DFT results

r2SCAN on r2SCAN+rVV10 geometries gives a Cl atom (in Cl2HSi; bonded to Si; accepting an H bond from O; one of 2 alike) of reacted SiHCl3 (split into Cl2HSi (on O) and Cl (on Ga)) on OH-terminated amorphous InGaZnO4 (6.9 OH nm⁻²) (coverage 0.86 per nm²) (remark: one small patch, and a learned potential made the glass; the surface is metastable, as it has a lower form; other products may be lower) a ground-state QTAIM charge of Cl of -0.75 e, a Q_Bader of Cl (final state, incl. core-hole charge) of 0.01 e and a core-hole-induced increase in the adsorbate's Bader electron count (overestimates CT) of 0.14. DFT (PBEsol) predicts that a 4-atom Fe cluster on monolayer MoS2 (lowest form found, unreacted with the surface) (remark: the same calculation in r2SCAN+rVV10 missed its lab check) has an average adatom–adatom binding energy per atom of the cluster, isolated-adatom reference (positive = attractive) of 0.75 eV, an excess energy per atom relative to the bulk metal of 2.03 eV and a binding energy per atom relative to free atoms (positive = bound) of 3.62 eV. rev-vdW-DF2//r2SCAN+rVV10 gives the reaction O-H* + MoCl5 → O-MoCl4* + HCl at a full inhibitor layer of aniline (bound by aniline + OH* → C6H6N* + H2O; 4.5 per nm²), less one molecule per cell, on amorphous Al2O3 surface with an OH density of 7.2 nm⁻² (1.11 nm² cell) (remark: not checked against measurements; a surface atom is drawn up, over an unknown barrier; one patch of a glass that a learned potential made; the slab has a lower form) a reaction energy with the products still adsorbed, referenced to the separated reactants of 0.83 eV and a ΔE, separated reactants → separated products of 0.63 eV. ωB97X-D3(BJ) gives the product complex (PC) for the ligand exchange Rh(CH2CHCH2)3(g) + SiH2Cl2(g) → Rh(CH2CHCH2)2Cl(g) + SiH2ClCH2CHCH2(g) (singlet) an interatomic distance R(Rh-C) for the bond cleaved during the reaction of 2.28 Å, a Mayer bond order (MBO) of the Rh–C bond cleaved during the reaction of 0.90, an interatomic distance R(Si-Cl) for the bond cleaved during the reaction of 3.36 Å, a Mayer bond order (MBO) of the Si–Cl bond cleaved during the reaction of 0.04, a d(Rh–Cl) for the bond formed by the reaction of 2.41 Å and a Rh-Cl MBO (bond formed on reaction) of 0.71.